Simulation summary

compound & space group & system & method & remark & result \\
\hline
TiMg$_2$GeO$_6$ & R3, No. 146 & neutral Cu in an interstitial position (Cu$_\text{i}$), supercell of 40 atoms & DFT (LDA) & - & greatest distance moved by any host atom 0.303 angstrom \\
Cr$_2$WSi$_6$ & C222, No. 21 & - & hybrid DFT (HSE06) & - & calculated E$_{gap}$ 1.18 eV \\
Ag$_2$Na & Fd$\bar{3}$m, No. 227 & neutral O in an interstitial position (O$_\text{i}$), 24-atom supercell, Ag-rich conditions & DFT-PBE & - & defect formation energy -0.81 eV \\
ordered W$_{0.875}$Mo$_{0.125}$ & C2/m, No. 12 & neutral vacancy on the Mo sublattice (VMo), 32-atom supercell, Mo-rich conditions & PET-OMAD-S (machine-learned potential) & - & defect formation energy 3.44 eV \\
Hf$_3$S$_5$Se & Cm, No. 8 & - & vdW-DF-cx & doubtful: it includes the strain energy of another functional's geometry & formation energy -1.73 eV atom⁻¹ \\
AlGaZn & R$\bar{3}$m, No. 166 & (0001)-oriented surface, 13.8 Å thick film & DFT-PBEsol & - & surface energy 0.71 J/m2 \\
Ta$_6$C$_2$N & P312, No. 149 & neutral vacancy on the C sublattice (VC) (site 2 of 2), supercell of 27 atoms & DFT-PBE & - & average outward movement of the atoms coordinating the defect site 0.010 angstrom; greatest distance moved by any host atom 0.034 angstrom \\
lautite (CuAsS) & - & neutral Ar in an interstitial position (Ar$_\text{i}$), supercell of 24 atoms & DFT (r2SCAN) & - & density of electronic states g(E) within roughly 0.4 eV on either side of the Fermi level 0.113 states/eV per atom \\
GaIn$_2$SbAs$_2$ & P3m1, No. 156 & Cd-on-Ga substitution (CdGa), 1-in-4 replacement & LAK & doubtful: it includes the strain energy of another functional's geometry & energy of substitution 0.92 eV \\
dhcp Pd & P63/mmc & - & DFT (r2SCAN) & - & density of electronic states g(E) within roughly 0.2 eV on either side of the Fermi level 2.063 states/eV per atom; Fermi velocity averaged over the Fermi surface 2.370 10⁵ m/s \\
Sn3STe2 & P-3m1 & (10-10) surface, 15.0 Å film & HSE03 & doubtful: the step to a band edge, which was taken from another method's bands, may not hold here & calculated smallest valence-to-conduction band gap at the same k-point 0.174 eV \\
Tl6TaNbSe8 & P-43m & - & DFT (r2SCAN) & doubtful: it includes the strain energy of another functional's geometry & mixing energy relative to Tl$_3$NbSe$_4$ and Tl$_3$TaSe$_4$ in the I$\bar{4}$3m structure 0.032 meV/atom \\
Cu2Sb-type AlMnGe & - & Mg-on-Mn substitution (MgMn), with 25% magnesium & DFT (r2SCAN) & - & density of electronic states g(E) within roughly 0.4 eV on either side of the Fermi level 0.301 states/eV per atom; spin polarization near E$_F$ 13.42 %; M$_{tot}$ per cell 8.807 Bohr magnetons; maximum atom-resolved spin moment 3.237 Bohr magnetons \\
cubic SrF2 & Fm-3m & (110) surface, 10.2 Å film & DFT-PBE & - & electron affinity χ 0.93 eV \\
SnPbO$_2$ & P4mm, No. 99 & - & rev-vdW-DF2 & - & unit-cell parameter a 3.921 angstrom; unit-cell parameter c 4.937 angstrom; crystallographic density D$_x$ 7.831 g/cm³; average nearest-neighbor distance ⟨d$_{NN}$⟩ 2.259 angstrom; average layer-to-layer distance 4.937 angstrom \\
Ga2Al3As4Sb & R3m & - & DFT (LDA) & - & calculated E$_{gap}$ 0.00 eV \\
PtSnS$_2$Se$_2$ & Pm, No. 6 & Bi-on-Se substitution (BiSe) (next to 1 Pt and 2 Sn), 1-in-8 replacement & r2SCAN+D3(BJ) & - & unit-cell parameter a 5.695 angstrom; lattice parameter b 3.673 angstrom; unit-cell parameter c 6.459 angstrom; average distance from the impurity site to the 3 nearest atoms 2.912 angstrom; change in average atomic volume 1.352 % \\
SnGe$_2$ & P3m1, No. 156 & (11$\bar{2}$0)-oriented surface, 4.2 Å thick hydrogen-passivated film & DFT-PBEsol & - & electron affinity χ 3.33 eV \\
B$_3$N$_2$P & P3m1, No. 156 & O-on-N substitution (ON) (site 1 of 2), with 12.5% oxygen & DFT (LDA) & - & density of electronic states g(E) within roughly 0.4 eV on either side of the Fermi level 0.062 states/eV per atom \\
ordered Sn$_{0.5}$Ge$_{0.5}$O$_2$ & P$\bar{4}$2$_1$m, No. 113 & - & PET-OMAD-S (machine-learned potential) & - & cell volume per atom 10.8 Å³ per atom \\
PtSnS$_4$ & C2/m, No. 12 & atomically thin sheet, 2-layer & HSE06@PBE & - & electron affinity χ 4.80 eV \\
Bi$_3$YO$_4$Cl$_4$ & - & atomically thin sheet & DFT-PBE & doubtful: it includes the strain energy of another functional's geometry & formation energy -1.68 eV atom⁻¹ \\
Ti4ZnSiC2 & P-6m2 & neutral Ti vacancy (site 2 of 2), 32-atom cell & optB86b-vdW & - & density of electronic states g(E) within roughly 0.4 eV on either side of the Fermi level 0.516 states/eV per atom \\
NiFe$_2$Ru & P4/mmm, No. 123 & - & DFT (r2SCAN) & - & net magnetization 1.87 μ_B/atom \\